Compound, Symmetry, Case, Functional, Remark, Result
monoclinic As₂Se₃, -, magnesium in an interstitial position, HSE06, not converged with the cell's size; a lower state may be missing; this method missed its lab check, (2+/0) thermodynamic transition level above the valence band edge 1.48 eV; (2+/0) thermodynamic transition level below the conduction band edge 0.58 eV
"Si(100)-(2×1), with one OH and one H on each dimer, and every OH on the same side of the row", -, "band of the bend of OH bonded to Si (one mode per cell) at the reacting site before the step O-H* + SiMe3(NMe2) → O-SiMe3* + HNMe2, 1.2 nm² cell", rev-vdW-DF2, not checked against measurements, infrared intensity per cell for polarization perpendicular to the surface 18 km/mol
AbA/CaC/BcB/CbC-stacked 4-layer WS₂, -, "stacking written from the bottom layer up, anion sites capitalized", HSE06-D3(BJ) on r²SCAN+rVV10 geometries, not checked against measurements, potential step (top vacuum minus bottom vacuum) 97.8 mV; OOP 2D polarization (positive when pointing up) 0.866 pC/m
an isolated pair of neutral Pd and Hg atoms, -, "lowest electronic state found, spin-unrestricted", scalar-relativistic r²SCAN, -, ⟨S²⟩ at 0.9 Å 0.00; ⟨S²⟩ at 1 Å 2.28; ⟨S²⟩ at 1.1 Å 6.01; ⟨S²⟩ at 1.2 Å 2.33; ⟨S²⟩ at 1.3 Å 0.00; ⟨S²⟩ at 1.4 Å 0.00
"amorphous WO₃ surface bearing 4.1 OH groups per square nanometer, a model of the native oxide on W metal", -, "reaction O-H* + Ru(PhEt)(Et-chd) → O-Ru(PhEt)(Et-chd·H)* (Ru(PhEt)(Et-chd) = (1-ethyl-1,4-cyclohexadiene)(ethylbenzene)ruthenium), slab cell with a surface area of 1.46 nm²", r²SCAN+rVV10, this method missed its lab check on barriers; a higher saddle may lie on the way; a lower path may exist; one patch of a glass that a learned potential made, saddle-point energy relative to the isolated reactants 0.06 eV
bare (0001)-oriented Co, -, "band of the symmetric C-H stretch of CH2 bonded to C and S (one mode per cell) at the reacting site after the step EtSH → SEt* + H* (EtSH dissociates at a bond to H), A_cell = 0.8 nm²", PBEsol, not checked against measurements; the product may have lower forms, infrared intensity per cell for polarization perpendicular to the surface 0.4 km/mol
"amorphous Si₃N₄ film surface with NH₂ and NH site densities of 4.3 and 4.3 nm⁻², respectively", -, "reaction BuCCH → C6H9* + H* (by C-H scission, opening one of the surface's Si-N bonds; BuCCH = 1-hexyne), slab cell with a surface area of 1.16 nm²", rev-vdW-DF2//r²SCAN+rVV10, not checked against measurements; its edge-sharing tetrahedra may be unusually reactive; one patch of a glass that a learned potential made; the slab has a lower form, ΔE_r for forming the adsorbed products from the non-interacting reactants -0.46 eV
SiC, #186, "H_i at the 90° C-core Shockley partial in the basal plane, 4H polytype, Burgers vector 1/3⟨1-100⟩, line along ⟨11-20⟩, glide plane (0001), core structure: glide set, with the single-period reconstruction, one defect per 12.3 Å of line", r²SCAN, "this method missed its lab check in Si; the clean core has a lower form, which was corrected for", "defect–dislocation interaction energy at E_F = E_g/2 above the VBM, attraction counted as positive, charge 0 at the core and +1 in bulk 2.27 eV; dislocation binding energy of the defect with charge 0, positive if attractive 2.85 eV; dislocation binding energy of the defect with charge -1, positive if attractive 2.01 eV"
CH₃CH₂CH₂* → CH₃CH₂CH* + H* on the Si-terminated C54-TiSi₂(111) surface, -, -, rev-vdW-DF2, -, "breaking C-H bond distance at the TS 1.72 Å; imaginary frequency of the transition state (magnitude, rigid slab) 831 cm-1; net charge on the adsorbate at the saddle point (Bader partitioning) -1.16 e; ZPE difference between transition state and initial state -0.15 eV"
amorphous organosilicate dielectric (SiCOH) averaging 0.67 methyl groups per silicon atom (simulated as Si₂₇C₁₈O₄₅H₅₄), -, "reaction Si-O + NH3 → Si-NH2 + H-O of one molecule with one Si-O bond, at a typical Si–O–Si linkage of 139°, breaking bond 1.61 Å, target Si bonded to 4 O, leaving O to 2 Si", r²SCAN+rVV10, this method missed its lab check on reaction energies; the glass is a bond-switching model, "ΔG of reaction at 25 °C, 1 bar per gas 1.22 eV; ΔG of reaction at 400 °C, 1 bar per gas 1.82 eV; ΔG of reaction at 900 °C, 1 bar per gas 2.56 eV"
bare (0001) face of ruthenium, -, "reaction Ru(cymene)(chd) → C16H21Ru* + H* (by C-H scission; Ru(cymene)(chd) = (1,3-cyclohexadiene)(p-cymene)ruthenium) at a full inhibitor layer of acetylacetone (enol) (bound by Hacac → C5H7O2* + ½ H2; 2.5 per nm²), less one molecule per cell,, slab cell with a surface area of 1.57 nm²", r²SCAN+rVV10, not checked against measurements; a spectator ligand has slipped on or left its metal; other bonds change too, ΔE_r for forming the adsorbed products from the non-interacting reactants -0.92 eV
BN, F-43m, "Cl on N's site, charge +2, no free-carrier scattering, 1e20 defects/cm³", PBEsol (partly with r²SCAN force constants) + T-matrix and Boltzmann transport, "the same calculation in r2SCAN missed its lab check on dopants that give free carriers; the defect's scattering is probably a little low; from a small supercell, whose images affect the defect strongly", lattice thermal conductivity reduction at 300 K 48 %; increase in thermal resistivity at 300 K 1.1 m K/kW
"SiH2(NHtBu)2 adsorbed on TiN(111), with a full layer of O in the places of the next N", -, "molecular adsorption, coverage 0.68 nm⁻²", r²SCAN+rVV10, "not checked against measurements; an idealized termination; at best metastable, as a reacted form is lower in r2SCAN+rVV10; a bond of the surface opens", adsorption energy (negative if bound) -1.52 eV
an extra Al atom in amorphous InGaZnO4, -, Fermi level at mid-gap, r²SCAN, not checked against measurements; a learned potential made the glass, equilibrium charge state 3 e
amorphous InGaZnO4 of low density (5.53 g/cm³), -, "In atom (with a share of the trapped electrons; neighbours O at 2.07, 2.28, 2.29 and 2.37 Å; nearest metal Zn at 2.73 Å; 2.83 Å from the defect) at interstitial H (charge -1; as a hydroxyl; nearest metals Zn at 2.4 Å, Ga at 2.4 Å, Ga at 2.5 Å, Ga at 2.6 Å and In at 2.7 Å)", r²SCAN, "such values missed their lab check, which had only other elements; a learned potential made the glass; metals trap two of the electrons, and in HSE06 such forms are almost never as stable as charge +1; includes a lasting rearrangement of the glass", C_Q(¹¹⁵In) -341 MHz; EFG asymmetry parameter η 0.23
the reaction Al(N(CH3)2)3* + CuI* → Al(N(CH3)2)3I* + Cu* on Al-terminated θ-CuAl2(001), -, -, r²SCAN+rVV10//rev-vdW-DF2, this method puts whole depositions too far uphill; the surface itself rearranges, energy of reaction with all species adsorbed separately -0.02 eV
amorphous In-Ga-Zn oxide (In:Ga:Zn = 1:3:6), -, "O atom (bonded to 1 Ga and 2 Zn; 2.64 Å from the defect) at interstitial H (charge +1; as a hydroxyl; nearest metals Ga at 2.4 Å, Zn at 2.6 Å, Zn at 2.7 Å, Zn at 2.8 Å and Ga at 3.2 Å)", r²SCAN, "not checked against measurements; a learned potential made the glass; without the cell's charged background, about 0.2 eV higher per unit of positive charge; with the core hole its sign may differ", "O 1s binding energy shift without final-state effects, relative to the O average in the defect-free film 0.39 eV; initial-state contribution to the O 1s binding energy shift, referenced to the same atom with no defect present 0.48 eV"
monoclinic P21/c ZrO₂, -, "ε_xx = ε_yy = -1% referred to the polar phase's (001) plane, this phase's own lowest-energy orientation", r²SCAN+rVV10, -, average Born effective charge of Zr 5.31 e; average Born effective charge of O -2.66 e
amorphous 3:2:1 indium-gallium-zinc oxide, -, "In atom (bonded to 5 O at 2.04 to 2.24 Å), quenched structure 2, no defects", HSE06 on r²SCAN geometries, "such values missed their lab check, which had only other elements; a learned potential made the glass", C_Q(¹¹⁵In) -273 MHz
the aqueous reaction SiHF2(SiH3) + H2O2 → H2O + SiF2(OH)(SiH3), -, "undissociated molecules at 1 mol/L in pure water, no explicit solvent", ωB97M-V/C-PCM//B3LYP-D4, checked against only a few measurements, reaction Gibbs energy Δ_rG at 25 °C -452.8 kJ/mol
gaseous TaCl4(NC4H8)⁺, -, "doublet, cation of: tetrachloro(pyrrolidino)tantalum", ωB97X-D3(BJ), -, minimum Ta–Cl distance between central atom and ligand 2.241 Å; longest Ta–Cl distance from the central atom to a ligand 2.254 Å; Ta–N distance 2.240 Å; minimum bond angle θ(Cl–Ta–Cl) 95 °; widest angle at tantalum between two Ta–Cl bonds 121 °; smallest angle between Ta–Cl and Ta–N bonds at the same Ta atom 80 °
"atomic O adsorbed on bare Ge(111), with adatoms and rest atoms (2×2)", -, adsorbate loading of 0.60 per nm², rev-vdW-DF2//r²SCAN+rVV10, the same calculation in r2SCAN+rVV10 missed its lab check, adsorption energy (negative if bound) -5.61 eV; adsorption energy relative to ½ O₂ -2.53 eV
Ge–H bond scission by OH⁻(aq) in the Ge(GeH₃)₃-H cluster model of germanium, -, "3 additional explicit water molecules, 1 M etchant, direct pathway without adduct formation", r²SCAN-D4/SMD//B3LYP-D4, "this method missed its lab check; the change with temperature is unreliable; rough, as its top isn't a saddle; ωB97M-V's barriers for Ge and SiGe are far above those from measured etch rates", common logarithm of the transition-state theory (TST) rate per bond per second in 1 molar etchant at 80 °C -7.3
(101̄4) MgCl₂ surface, -, "top Mg atom (originally bonded to 5 Cl) carrying 1 OCH3 (the surface has 1 Cl fewer), A = 1.56 nm² per surface cell", r²SCAN+rVV10, -, Bader partial charge on the magnesium atom 1.74 e; net Bader charge of all ligands -0.90 e; Mg atom outward displacement -0.09 Å; shortest Mg–surface bond length 2.38 Å; number of unbroken bonds between the Mg atom and the surface 4
dehydrated amorphous SiO₂ surface exposing strained silicon atoms and bearing 1.4 free OH groups per square nanometer, -, "Cl atom (in AlCl2; bonded to Al; accepting an H bond from O) of reacted AlCl3 (split into AlCl2 (on O) and Cl (on Si)), coverage = 0.69/nm2", HSE06 ΔSCF on r²SCAN+rVV10 geometries, "not checked against measurements; one small patch, and a learned potential made the glass; the surface is metastable, as it has a lower form; other products may be lower", Cl 2p3/2 core-level shift (CLS) from the line of Cl bound to Al in gas-phase AlCl₃ -1.31 eV
gas-phase dissociation ZnH(vinyl) → ZnH + C2H3, -, -, PBE0-D3(BJ)//ωB97X-D3(BJ), not checked against measurements, "bond strength (BDE, 0 K) 3.31 eV"
OH⁻ + SnF(OH)₂ fragmentation channel in DEA to gaseous SnF(OH)₃, -, -, CCSD(T)//ωB97X-D3(BJ), not checked against measurements, thermochemical threshold E_th(0 K) 2.06 eV
a shorted capacitor of wurtzite ZnO (0001) between Nb-ended NbN(111) electrodes, -, "8 cation planes thick, rock-salt NbN strained to fit the film, single domain", HSE06 band edges on the r²SCAN+rVV10 line-up, "this method missed its lab check; an interface reacted; carriers spilled into the film in r2SCAN+rVV10, so barriers and fields reflect a pinned band edge, not the interface", Φ_n (P pointing away from the interface) -0.57 eV; n-type SBH (polarization into the interface) 0.44 eV; p-type SBH (polarization away from the interface) 3.12 eV; hole Schottky barrier height with polarization pointing toward the interface 2.11 eV
MgO, Fm-3m, "recoiling Mg atom, bonded to 6 O, 184-atom cell at 0 K, kicked along [-0.03 0.87 1], 41° from pointing at a bonded neighbour, on a line that passes 0.2 Å from the Mg atom 3.0 Å ahead", r²SCAN molecular dynamics, -, greatest distance of the primary recoil atom from its original site for an initial kinetic energy of 39.1 eV 3.03 Å; greatest distance of the primary recoil atom from its original site for an initial kinetic energy of 42.8 eV 3.09 Å
Zn solute at the Σ9 (221)[11̄0] STGB in fcc Cu, -, "substitutional at Cu site, 1.3 solute atoms/nm²", r²SCAN + Landauer transport, this method missed its lab check on pure metals' clean boundaries; may not be converged, added area-specific resistance vs. the undoped boundary -0.006 fΩ m²; RA 0.243 fΩ m²; average reflection probability R 21.7 %; Landauer G/A 0.8922 ×10¹⁵ S/m²
amorphous In-Zn oxide (In:Zn = 5:1), -, "In atom (bonded to 5 O; 3.12 Å from the defect) at interstitial H (charge -1; as H on metal; nearest metals In at 2.0 Å, In at 2.0 Å, In at 2.7 Å, In at 3.1 Å and In at 3.2 Å)", HSE06 on r²SCAN geometries, "such values missed their lab check, which had only other elements; a learned potential made the glass; usually not the lowest form at this charge; includes a lasting rearrangement of the glass", C_Q(¹¹⁵In) 179 MHz
gas-phase dissociative electron attachment e⁻ + Ti(CH2SiMe3)Cl3 → Ti(CH2SiMe3)Cl2⁻ + Cl, -, -, r²SCAN-D4//ωB97X-D3(BJ), not checked against measurements, thermochemical threshold E_th(0 K) 2.98 eV